Simulation summary

amorphous InGaZnO₄, O atom (bonded to 1 In and 3 Zn; 3.72 Å from the defect) at interstitial H (charge -1; as a hydroxyl; nearest metals Zn at 2.3 Å, Zn at 2.5 Å, Ga at 2.6 Å, Zn at 2.6 Å and Ga at 2.7 Å) by LAK on r2SCAN geometries (remark: such values missed their lab check; a learned potential made the glass; metals trap two of the electrons, and in HSE06 such forms are almost never as stable as charge +1; the sign means little, as η is near 1) => C_Q (e²qQ/h) of ¹⁷O -3.10 MHz
non-crystalline In–Ga–Zn oxide with [In]:[Ga]:[Zn] = 5:1:3, O atom (bonded to 2 In and 1 Ga; 1.72 Å from the defect) at interstitial H (charge -1; as a hydroxyl; nearest metals Zn at 2.4 Å, In at 2.5 Å, In at 2.6 Å, In at 2.9 Å and In at 3.1 Å) by LAK on r2SCAN geometries (remark: such values missed their lab check; a learned potential made the glass; it may ionize in a larger cell; metals trap two of the electrons, and in HSE06 such forms are almost never as stable as charge +1; includes a lasting rearrangement of the glass) => C_Q (e²qQ/h) of ¹⁷O 3.50 MHz